According to r²SCAN, V2SnC MAX phase [P63/mmc] has a mass density of 7.12 g/cm3, a decomposition energy (negative if stable) of 36 meV/atom and a D(EF) of 0.63 per eV per atom.
According to r²SCAN, Al2SnTe [I-42d, #122] has a mass density of 4.11 g/cm3, a decomposition energy (negative if stable) of 78 meV/atom and a cohesive energy (E_coh) of 3.34 eV per atom.
At the r²SCAN level, Ni15Zn4Sb [P4/mmm] shows a mass density of 9.26 g/cm3, a decomposition energy (negative if stable) of 23 meV/atom, a cohesive energy (E_coh) of 4.02 eV per atom and a D(EF) of 0.59 per eV per atom.
At the r2SCAN+rVV10 level, BeP2 [I41/amd, #141] shows a mass density of 2.52 g/cm3, a decomposition energy (negative if stable) of 61 meV/atom and a cohesive energy (E_coh) of 4.00 eV per atom. In experiments on BeP2 (phase not stated), the density is 2.49 g/cm³.
At the r²SCAN level, La3ScO6 [R-3, #148] shows a mass density of 5.61 g/cm3, a decomposition energy (negative if stable) of 44 meV/atom and a cohesive energy (E_coh) of 7.00 eV per atom.
According to r2SCAN+rVV10, Y6WO12 [R-3] has a mass density of 5.94 g/cm3, a decomposition energy (negative if stable) of -10 meV/atom and a cohesive energy (E_coh) of 7.29 eV per atom. In the lab, Y6WO12 (Fm-3m) shows a density of 6000 kg/m³.
According to r²SCAN, Zn4Ta2O9 [P-3c1] has a mass density of 7.77 g/cm3, a decomposition energy (negative if stable) of 31 meV/atom and a cohesive energy (E_coh) of 5.46 eV per atom.
According to vdW-DF-cx, Bi2Sb2S3 [R-3m, #166] has a mass density of 6.72 g/cm3, a decomposition energy (negative if stable) of 30 meV/atom and a D(EF) of 0.03 per eV per atom.
At the r²SCAN level, ScGeO [P4/nmm] shows a mass density of 4.74 g/cm3, a decomposition energy (negative if stable) of 126 meV/atom, a cohesive energy (E_coh) of 5.80 eV per atom and a D(EF) of 0.19 per eV per atom.
According to r²SCAN, Sc4AsS3 [I4/mmm, #139] has a mass density of 3.94 g/cm3, a decomposition energy (negative if stable) of 9 meV/atom and a D(EF) of 0.45 per eV per atom.
At the r2SCAN+U level, MnSO4 [Cmcm, #63] shows a mass density of 3.44 g/cm3 and a decomposition energy (negative if stable) of -130 meV/atom. Experiment gives it a density of 3.47 g/cm³ (α, X-ray density, from lattice constants).
At the r2SCAN+rVV10 level, Sc3Sb2Se [P-3m1, #164] shows a mass density of 5.40 g/cm3, a decomposition energy (negative if stable) of 22 meV/atom, a cohesive energy (E_coh) of 4.85 eV per atom and a D(EF) of 0.32 per eV per atom.
According to rev-vdW-DF2, Li3CuS2 [Ibam] has a mass density of 2.57 g/cm3 and a decomposition energy (negative if stable) of 2 meV/atom.
According to r²SCAN, Zr10In3Bi3 [P-62m] has a mass density of 8.38 g/cm3, a decomposition energy (negative if stable) of -18 meV/atom, a cohesive energy (E_coh) of 4.86 eV per atom and a D(EF) of 0.54 per eV per atom.
At the r²SCAN level, ScO2 [C2/m, #12] shows a mass density of 4.04 g/cm3, a decomposition energy (negative if stable) of 77 meV/atom and a cohesive energy (E_coh) of 6.38 eV per atom.
According to r²SCAN, Hf3C2O [C2/m, #12] has a mass density of 12.96 g/cm3, a decomposition energy (negative if stable) of 36 meV/atom, a cohesive energy (E_coh) of 7.87 eV per atom and a D(EF) of 0.23 per eV per atom.